| formula | symmetry | functional | result |
|---|---|---|---|
| Sc3C2 | P-3m1 | r²SCAN+SOC | density of states within about 0.2 eV of the Fermi level 0.326 states/eV per atom |
| TlAuYLi | F-43m | DFT (PBEsol) | volume 19.7 Å³ per atom |